Computed values

Task: estimate the hybrid DFT (HSE06) result for hexagonal BaS (space group P63/mmc) (+6.75% shear strain between [0001] and [11-20]).
Answer: calculated minimum direct band gap 3.171 eV, strain energy 10.75 meV atom⁻¹ and shear component of the stress tensor 1.562 GPa
Measurements on unstrained BaS (NaCl structure, Fm-3m) find a smallest direct gap of 3.94 eV (2 K, at X).

Task: estimate the HISS result for orthorhombic C4H11NO2S (space group Pmn21) (+2.25% shear strain between [100] and [001]).
Answer: calculated minimum direct band gap 8.883 eV and hole effective mass m_h* harmonically averaged over directions 1.447 m_e

Task: estimate the hybrid DFT (HSE06) result for trigonal Ge2As2Te5 (space group P-3m1) (+0.5% uniaxial strain along [0001]).
Answer: calculated minimum direct band gap 0.641 eV

Task: estimate the DD-r2SCANH result for monoclinic V2CuScO7 (space group C2).
Answer: calculated minimum direct band gap 2.353 eV

Task: estimate the hybrid DFT (HSE06) result for Zn2SiO4 phase II.
Answer: calculated minimum direct band gap 4.735 eV
In experiments on Zn2SiO4 (willemite, R-3), the band gap is 5.4 eV.

Task: estimate the DD-r2SCANH result for monoclinic CH7N7O4 (space group Pc).
Answer: calculated minimum direct band gap 6.199 eV

Task: estimate the HISS result for monoclinic NiCa2N2 (space group C2/m) (-1% uniaxial strain along [010]) (remark: doubtful).
Answer: calculated minimum direct band gap 0.877 eV

Task: estimate the HSE06+D3 result for monoclinic C5H5ClIN (space group P21/m).
Answer: calculated minimum direct band gap 3.108 eV and hole effective mass m_h* harmonically averaged over directions 3.205 m_e

Q: What does HLE16 give for cubic Li9NO3 (space group Pm-3m)?
A: The calculated minimum direct band gap is 4.170 eV.

Q: What does TASK give for cubic Sn6SiO8 (space group F-43m)?
A: The calculated minimum direct band gap is 3.016 eV.

Q: What does hybrid DFT (HSE06) give for triclinic GaAlP2Te4Se4 (space group P1) (+1% uniaxial strain along [100], other dimensions held)?
A: The calculated minimum direct band gap is 1.512 eV, the hole effective mass m_h* harmonically averaged over directions is 0.736 m_e, the strain energy is 0.469 meV atom⁻¹ and the σ (uniaxial, tension positive) is 0.495 GPa.

Q: What does PBE0-1/3 give for CsAlS2 (space group C2/c) (-2.25% uniaxial strain along [010])?
A: The calculated minimum direct band gap is 5.860 eV.